First-principles data

Task: estimate the r²SCAN result for SrScAl₄ (F4̄3m).
Answer: plasma frequency 4.14 eV, rms Fermi velocity 5.16 ×10⁵ m/s and resistivity times mean free path 16.0 ×10⁻¹⁶ Ω m²

Task: estimate the r²SCAN result for SrMg₄Au (Pmma).
Answer: plasma frequency 4.27 eV, rms Fermi velocity 6.41 ×10⁵ m/s, resistivity times mean free path 18.5 ×10⁻¹⁶ Ω m², lowest plasma frequency 2.94 eV, highest plasma frequency 5.09 eV and resistivity times mean free path along best axis 13.5 ×10⁻¹⁶ Ω m²

Q: What does r²SCAN give for SrMgAg₂Ge (Imm2)?
A: The plasma frequency is 4.40 eV, the rms Fermi velocity is 6.42 ×10⁵ m/s, the resistivity times mean free path is 18.3 ×10⁻¹⁶ Ω m², the lowest plasma frequency is 3.05 eV, the highest plasma frequency is 5.65 eV and the resistivity times mean free path along best axis is 12.8 ×10⁻¹⁶ Ω m².

Q: What does r²SCAN give for Ba₂ZnIn₃ (Cm)?
A: The plasma frequency is 2.92 eV, the rms Fermi velocity is 4.84 ×10⁵ m/s, the resistivity times mean free path is 29.7 ×10⁻¹⁶ Ω m², the lowest plasma frequency is 2.67 eV, the highest plasma frequency is 3.29 eV and the resistivity times mean free path along best axis is 23.4 ×10⁻¹⁶ Ω m².

Q: What does r²SCAN give for V₅Al₂C₃ (R3̄m)?
A: The plasma frequency is 3.44 eV, the rms Fermi velocity is 3.24 ×10⁵ m/s, the resistivity times mean free path is 15.5 ×10⁻¹⁶ Ω m², the lowest plasma frequency is 1.28 eV, the highest plasma frequency is 4.12 eV and the resistivity times mean free path along best axis is 11.2 ×10⁻¹⁶ Ω m².

Q: What does r²SCAN give for Zr3CuO (Cmcm)?
A: The plasma frequency is 3.02 eV, the rms Fermi velocity is 2.79 ×10⁵ m/s, the resistivity times mean free path is 17.1 ×10⁻¹⁶ Ω m², the lowest plasma frequency is 2.09 eV, the highest plasma frequency is 4.16 eV and the resistivity times mean free path along best axis is 9.73 ×10⁻¹⁶ Ω m².

Task: estimate the r²SCAN result for BaPdZnGe₂ (I4̄m2).
Answer: plasma frequency 4.86 eV, rms Fermi velocity 7.40 ×10⁵ m/s, resistivity times mean free path 15.9 ×10⁻¹⁶ Ω m², lowest plasma frequency 4.63 eV, highest plasma frequency 5.31 eV and resistivity times mean free path along best axis 15.3 ×10⁻¹⁶ Ω m²

Q: What does r²SCAN give for HfNbN₂ (Pbcm)?
A: The plasma frequency is 3.72 eV, the rms Fermi velocity is 4.53 ×10⁵ m/s, the resistivity times mean free path is 16.9 ×10⁻¹⁶ Ω m², the lowest plasma frequency is 1.72 eV, the highest plasma frequency is 5.25 eV and the resistivity times mean free path along best axis is 8.89 ×10⁻¹⁶ Ω m².

Task: estimate the r2SCAN+U result for Cr₃O(PO₄)₃ (P2₁/m).
Answer: plasma frequency 0.93 eV, rms Fermi velocity 1.32 ×10⁵ m/s, resistivity times mean free path 78.4 ×10⁻¹⁶ Ω m², lowest plasma frequency 0.16 eV, highest plasma frequency 1.42 eV and resistivity times mean free path along best axis 34.6 ×10⁻¹⁶ Ω m²

Q: What does r²SCAN give for MgAlB₄ (Immm)?
A: The plasma frequency is 6.96 eV, the rms Fermi velocity is 11.8 ×10⁵ m/s, the resistivity times mean free path is 13.0 ×10⁻¹⁶ Ω m², the lowest plasma frequency is 6.69 eV, the highest plasma frequency is 7.33 eV and the resistivity times mean free path along best axis is 12.0 ×10⁻¹⁶ Ω m².

Q: What does r²SCAN give for Ti4NiPd (P4/mmm)?
A: The plasma frequency is 4.08 eV, the rms Fermi velocity is 3.98 ×10⁵ m/s, the resistivity times mean free path is 12.0 ×10⁻¹⁶ Ω m², the lowest plasma frequency is 3.17 eV, the highest plasma frequency is 4.47 eV and the resistivity times mean free path along best axis is 10.1 ×10⁻¹⁶ Ω m².

Task: estimate the r²SCAN result for HfTi2Bi (P4/mmm).
Answer: plasma frequency 2.46 eV, rms Fermi velocity 2.44 ×10⁵ m/s, resistivity times mean free path 20.8 ×10⁻¹⁶ Ω m², lowest plasma frequency 2.36 eV, highest plasma frequency 2.65 eV and resistivity times mean free path along best axis 18.4 ×10⁻¹⁶ Ω m²

Task: estimate the r²SCAN result for Ti3NbFe8 (R3m).
Answer: plasma frequency 3.40 eV, rms Fermi velocity 3.00 ×10⁵ m/s, resistivity times mean free path 13.8 ×10⁻¹⁶ Ω m², lowest plasma frequency 3.21 eV, highest plasma frequency 3.48 eV and resistivity times mean free path along best axis 13.0 ×10⁻¹⁶ Ω m²

Q: What does r2SCAN+rVV10 give for Cr₂RhTe₆ (P3̄1m)?
A: The plasma frequency is 2.70 eV, the rms Fermi velocity is 3.76 ×10⁵ m/s, the resistivity times mean free path is 28.2 ×10⁻¹⁶ Ω m², the lowest plasma frequency is 1.74 eV, the highest plasma frequency is 3.07 eV and the resistivity times mean free path along best axis is 21.9 ×10⁻¹⁶ Ω m².

Task: estimate the r²SCAN result for BiPtGaO₆ (P3̄1c).
Answer: plasma frequency 1.23 eV, rms Fermi velocity 2.03 ×10⁵ m/s, resistivity times mean free path 112 ×10⁻¹⁶ Ω m², lowest plasma frequency 1.19 eV, highest plasma frequency 1.25 eV and resistivity times mean free path along best axis 102 ×10⁻¹⁶ Ω m²

Q: What does r²SCAN give for Ca2Pd3InGa4 (P-4m2)?
A: The plasma frequency is 5.21 eV, the rms Fermi velocity is 6.70 ×10⁵ m/s, the resistivity times mean free path is 12.4 ×10⁻¹⁶ Ω m², the lowest plasma frequency is 3.39 eV, the highest plasma frequency is 5.92 eV and the resistivity times mean free path along best axis is 9.66 ×10⁻¹⁶ Ω m².